[PBEsol ΔSCF on r2SCAN+rVV10 geometries] bare Co(0001), surface Co atom (bonded to 9 Co, and to Cl and Mo of the adsorbate; 0.1 Å above the adsorbate-free surface's top heavy atom; one of 4 alike) beside intact adsorbed MoCl5, coverage 1.19 per nm² (remark: its lab check passed, but had no case like this; at best metastable, as a reacted form is lower; about the mean of a spin-split line): ΔBE(Co 2p3/2) vs. the substrate peak = -0.17 eV
[RPBE ΔSCF on r2SCAN+rVV10 geometries] clean Si-Co-Si trilayer-terminated CoSi₂(111), surface Co atom (bonded to 7 Si, and to Si of the adsorbate; 0.5 Å below the adsorbate-free surface's top heavy atom) beside reacted SiH2(NEt2)2 (split into C8H21N2Si (on Co and Si) and H (on Co)), coverage 0.91 per nm² (remark: its lab check passed, but had no case like this; other products may be lower): ΔBE(Co 2p3/2) vs. the substrate peak = 0.30 eV